First-principles data

When the reaction Ru(cymene)* + O* → Ru(cyclo[C(C(CH3)2)CHCHC(CH3)CHCH])* + OH* on Ru(10-11) (cymene: p-cymene) is calculated with optB88-vdW//rev-vdW-DF2 (remark: the same calculation in rev-vdW-DF2 missed its lab check; the barrier may be too low, as DFT didn't follow the whole path), the activation energy relative to the separately adsorbed reactants is 1.45 eV.
When C2H5* + O* -> C2H4* + OH* on Mo (321) is calculated with rev-vdW-DF2 (remark: this method missed its lab check), the activation energy relative to the separately adsorbed reactants is 1.37 eV.